Simulation summary

crystal & space group & case & method & remark & result \\
\hline
YCrO4 & I41/amd & (110) surface, 10.0 Å film & DFT-PBEsol & - & density of states within about 0.2 eV of the Fermi level 0.614 states/eV per atom; spin polarisation near the Fermi level 99.45 %; largest spin moment on one atom 1.196 μB \\
ordered GaTe$_{0.5}$S$_{0.5}$ & - & isolated sheet & HSE12s & - & theoretical widest gap near the Fermi level 2.124 eV; theoretical gap between filled and empty levels 2.124 eV \\
TaCu$_5$ & P4/mmm, tetragonal & (101) surface, 5.2 Å thick film & DFT (r2SCAN) & - & mean distance to the nearest neighbour 2.492 Å; distance between the film's outermost nuclei 4.421 Å; shortest distance between two atoms 2.441 Å \\
Mg$_2$CdS$_2$Se & Cmc2$_1$, orthorhombic & (100) surface, 12.3 Å thick film & DFT (r2SCAN) & - & theoretical smallest direct gap 3.125 eV \\
Co$_4$CuAl$_5$ & P4/mmm, tetragonal & (101) surface, 11.1 Å thick film & DFT (r2SCAN) & - & work function 4.2 eV \\
calcite calcium carbonate & - & S dopant on an O site (S$_{\mathrm{O}}$), substituted fraction x = 1/24 & B3LYP & - & theoretical widest gap near the Fermi level 5.961 eV; theoretical gap between filled and empty levels 5.961 eV \\
AuOCl (gold oxychloride) & R$\bar{3}$, rhombohedral & P dopant on an O site (P$_{\mathrm{O}}$), substituted fraction x = 1/12 & PBEsol+D3 & doubtful: it includes the strain energy of another functional's geometry & substitution energy 1.1 eV \\
HfTaFe$_4$ & P$\bar{3}$m1, trigonal & neutral vacant Fe site (Va$_{\mathrm{Fe}}$) (site 2 of 3), 36-site supercell & DFT (r2SCAN) & doubtful: the result may have an error that comes from the set-up or the analysis & mean outward shift of the defect site's first shell of neighbours -0.101 Å \\
Y$_5$RhAu$_4$ & P4/mmm, tetragonal & - & r²SCAN+D3(BJ)+SOC & doubtful: it includes the strain energy of another functional's geometry & energy of formation -0.9 eV/atom \\
Ca$_2$Ir$_2$GeSi & P4mm, tetragonal & neutral H in an interstitial position (H$_{\mathrm{i}}$), 24-site supercell, all Δμ = 0 relative to the elemental phases & MACE-MPA-0 (machine-learned potential) & - & defect formation energy -0.4 eV \\
zircon lutetium orthovanadate & - & - & DFT (LDA) & - & energy of formation -3.3 eV/atom \\
GeSi5C5Sn & P3 & As substituting for C (site 2 of 3), 1 in 30 & vdW-DF3-opt1 & doubtful: it includes the strain energy of another functional's geometry & substitution energy 2.4 eV \\